PET-OMat-S (machine-learned potential) run on tetragonal Pt4Pd3Si (space group I4/mmm) finished: lowest optical-branch frequency at the BZ center (negative for an imaginary mode) = 62.71 cm-1
GGA-PBEsol run on hexagonal MgPd2Ga (space group P63/mmc) finished: lowest optical-branch frequency at the BZ center (negative for an imaginary mode) = 61.55 cm-1, ρ_ph(300 K) in the ab plane = 7.486 uOhm cm, phonon-limited resistivity along the c axis at room temperature = 16.34 uOhm cm, electron-phonon interaction constant lambda = 0.318, electronic mean free path ℓ at room temperature = 12.25 nm
SevenNet-0 (machine-learned potential) run on orthorhombic WNi2 (space group Immm) finished: lowest optical-branch frequency at the BZ center (negative for an imaginary mode) = 138.0 cm-1
r²SCAN run on trigonal Li3YSc2S3Te3 (space group P31m), +1.6% biaxial strain in the (10-10) plane, other dimensions held finished: lowest optical-branch frequency at the BZ center (negative for an imaginary mode) = 70.39 cm-1
r²SCAN run on orthorhombic CdHgTe2 (space group Pmn21), at 1 GPa finished: lowest optical-branch frequency at the BZ center (negative for an imaginary mode) = 16.21 cm-1
r²SCAN run on cubic Rb2SCl6 (space group Fm-3m) finished: lowest optical-branch frequency at the BZ center (negative for an imaginary mode) = 54.15 cm-1, ⟨ε_∞⟩ = 3.452, long-wavelength refractive index n_∞ averaged over polarisation directions = 1.858, birefringence (n_e − n_o) = 0.000
SevenNet-l3i5 (machine-learned potential) run on orthorhombic Hf2TiAlC4 (space group Pmmm) finished: lowest optical-branch frequency at the BZ center (negative for an imaginary mode) = 125.9 cm-1
GGA-PBEsol run on stannite Cu2ZnSiTe4 finished: lowest optical-branch frequency at the BZ center (negative for an imaginary mode) = 52.22 cm-1
optPBE-vdW run on tetragonal Ca2MgNBi (space group P4/mmm), on the lattice of Ca2MgNSb finished: lowest optical-branch frequency at the BZ center (negative for an imaginary mode) = 83.98 cm-1
HSE run on orthorhombic NbB4 (space group Immm), on the lattice of CrB4 finished: lowest optical-branch frequency at the BZ center (negative for an imaginary mode) = 431.9 cm-1
r²SCAN run on Sc3Rh2Zn (space group P4/mmm) finished: lowest optical-branch frequency at the BZ center (negative for an imaginary mode) = 93.74 cm-1
GGA-PBEsol run on Cs2LiAlCl6 (space group Fm-3m), +2.25% biaxial strain in the (111) plane finished: lowest optical-branch frequency at the BZ center (negative for an imaginary mode) = 52.04 cm-1
GGA-PBEsol run on cubic TaCo2Al (space group Fm-3m), -1.5% uniaxial strain along [110] finished: lowest optical-branch frequency at the BZ center (negative for an imaginary mode) = 196.6 cm-1
MACE-MPA-0 (machine-learned potential) run on cubic LiHfPtAl (space group F-43m) finished: lowest optical-branch frequency at the BZ center (negative for an imaginary mode) = 143.9 cm-1
r²SCAN run on Co2N (space group Pnnm) finished: lowest optical-branch frequency at the BZ center (negative for an imaginary mode) = 119.3 cm-1
GGA-PBEsol run on monoclinic In2Te (space group C2/m) finished: lowest optical-branch frequency at the BZ center (negative for an imaginary mode) = 14.67 cm-1